Simulation summary

titanium antimonide Ti3Sb4 (#139)
functional: DFT-r2SCAN
cell volume per atom: 21.2 A^3/atom

chromium tin oxide CrSnO2 (#194), spins parallel
functional: r2SCAN+SOC
total magnetic moment per atom: 0.75 Bohr magnetons per atom

thallium lithium iridium chloride TlLiIrCl6 (#149)
functional: DFT-HSE06
DOS within ~0.2 eV of EF: 0.305 states/eV per atom

titanium vanadium oxide TiVO4 (#109)
functional: MGGAC
DOS within ~0.4 eV of EF: 0.287 states/eV per atom
spin polarization around the Fermi energy: 99.99 %
largest atomic spin magnetic moment: 1.063 Bohr magnetons

uranium rhodium phosphide URhP2 (#129)
functional: PBEsol+SOC
DOS within ~0.2 eV of EF: 1.401 states/eV per atom

Ti2InN (P63/mmc), +1.6% biaxial strain in the (10-10) plane
functional: DFT-r2SCAN
calculated band-gap energy: 0.00 eV
measured: unstrained Ti2InN (Cr2AlC type, P63/mmc): band gap = 0 eV (a metal, no gap)

sodium neodymium oxide NaNdO2 (#166), at 9 GPa
functional: optPBE-vdW
total magnetic moment per atom: 0.75 Bohr magnetons per atom

chalcopyrite CdSnP2 (#122)
functional: DFT-r2SCAN
me*: 0.07 mₑ
measured: electron mass = 0.035 m_e (density-of-states)

manganese nickel germanide Mn2Ni3Ge (#194)
functional: DFT-PBEsol
remark: without LO-TO splitting
ω_max(Γ): 417 cm⁻¹

CoMn7 intermetallic (#225)
functional: DFT-PBEsol
remark: not the ground state; doubtful; without LO-TO splitting
ω_max(Γ): 242 cm⁻¹

V2MnSn5Si (C2)
functional: PBEsol+DMFT
calculated band-gap energy: 0.00 eV

Nb2MoRu intermetallic (#225)
functional: DFT-PBEsol
remark: doubtful
mean Fermi velocity ⟨vF⟩: 3.591 10⁵ m/s

Ti4CrMoPt2 intermetallic (#123), on the lattice of Ti4CrMoCo2
functional: DFT-PBEsol
elastic stiffness coefficient c33: 431.5 GPa
elastic stiffness coefficient c44: 81.35 GPa
νH: 0.364
polycrystalline longitudinal elastic wave velocity vl: 5.940 km/s
isotropic aggregate VS: 2.747 km/s
Debye temperature (elastic): 386.8 K

ordered Mg0.5Zn0.5TeO4 (#3), on the lattice of MgZnW2O8
functional: HSE06@PBE
calculated lowest direct band-gap energy E_dir: 3.060 eV

ZrCd2Sb (I-4m2)
functional: DFT-HSE06
cell volume per atom: 21.9 A^3/atom

strontium bismuth sulfide SrBi2S4 (#166), R-3m order with 40% unlike pairs
functional: HSE06+D3(BJ)
calculated band-gap energy: 1.78 eV